Computed values

crystal	space group	method	result
monoclinic C<sub>12</sub>H<sub>20</sub>Ge<sub>2</sub>O<sub>2</sub>	No. 14	r²SCAN+rVV10 shifted to the HSE06 gap	calculated optical absorption onset relative to E<sub>g</sub> 1.07 eV; direct-transition absorption onset at α = 10 × 10⁴ cm⁻¹ 3.96 eV; direct absorption coefficient at 589 nm 0.00 per μm; ideal solar cell efficiency η (thickness L = 0.5 μm, direct absorption) 1.5 %
tetragonal Y<sub>2</sub>MgGe<sub>2</sub>	No. 127	r2SCAN	imaginary part of the interband dielectric function at 3 eV 15; imaginary part of the interband dielectric function at 5 eV 9.4
monoclinic CeNbO<sub>4</sub>I	No. 12	r2SCAN	avg. Bader vol. (Ce) 17.1 Å³; avg. Bader vol. (Nb) 10.8 Å³; avg. Bader vol. (O) 16.2 Å³; avg. Bader vol. (I) 43.6 Å³
trigonal TlUV<sub>2</sub>O<sub>8</sub>	No. 164	HSE06	max. abs. magnetic moment per U atom (within atomic spheres) 0.88 μB
sanguite (potassium trichlorocuprate(II))	-	r²SCAN+U	magnetic moment per atom 0.0 Bohr magnetons per atom
MgCu6Al6	Immm	r2SCAN	imaginary part of the interband dielectric function at 0.5 eV 121; imaginary part of the interband dielectric function at 0.75 eV 70; imaginary part of the interband dielectric function at 1 eV 54; imaginary part of the interband dielectric function at 1.25 eV 38; imaginary part of the interband dielectric function at 1.5 eV 29; imaginary part of the interband dielectric function at 2 eV 26
orthorhombic Ta<sub>14</sub>NbRu	No. 65	r2SCAN	shortest Ta–Ru distance 2.77 Å; shortest Ta–Nb distance 2.79 Å; Ta–Ta nearest-neighbor distance 2.82 Å
orthorhombic Ti<sub>3</sub>MoRu	No. 63	r2SCAN	volume magnetization μ<sub>0M</sub> 0.16 T; spin polarization at the Fermi level 25 %